First-principles data

- CdPb2Se2Te [Cm, No. 8]: PBEsol atomic volume 28 Å3/atom